compound & symmetry & method & K$_0$ [GPa] \\
\hline
MgMo2O2(PO4)2 & P1 & r2SCAN+U & 90 \\
BaIrSi & Cmce, orthorhombic & r²SCAN & 78 \\